Calculated properties

Task: estimate the HSE06 result for Ag substituting for Mo in 2H-MoTe2 [P63/mmc] (1 in 8) (remark: doubtful).
Answer: net spin moment of the cell 0.500 μB and largest spin moment on one atom 0.648 μB

Task: estimate the HSE06 result for Nb5Al [C2/m].
Answer: density of states within about 0.4 eV of the Fermi level 0.749 states/eV per atom

Task: estimate the MS-B86bl result for neutral La_In (site 1 of 2) in CaLaNi4In2 [Pmm2] (32-atom cell, from the pure elements) (remark: doubtful: it includes the strain energy of another functional's geometry).
Answer: formation energy 1.06 eV

Task: estimate the HSE06 result for the ordered Hg0.4Zn0.6Te(010) surface [Cm] (4.4 Å film).
Answer: electron affinity 3.15 eV

Task: estimate the PBEsol result for Ir4SnPb3 [Imm2].
Answer: density of states within about 0.4 eV of the Fermi level 0.530 states/eV per atom and energy of mixing from IrSn and IrPb in the P63/mmc structure 1.855 meV/atom

Task: estimate the WC result for the (110) surface of Co4PdAl5 [P4/mmm] (7.9 Å film) (remark: doubtful: it includes the strain energy of another functional's geometry).
Answer: surface energy 2.36 J/m2

Q: What does PBEsol give for Ti3HfCN3 [Amm2]?
A: The density of states within about 0.4 eV of the Fermi level is 0.357 states/eV per atom, the shear modulus (Hill average) is 192.7 GPa, the Young's modulus (Hill average) is 470.4 GPa and the Poisson's ratio (Hill average) is 0.220.

Task: estimate the r2SCAN+D3(BJ) result for ordered Sb2Se0.5Te2.5 [R3m].
Answer: lattice constant a 4.236 Å and lattice constant c 61.11 Å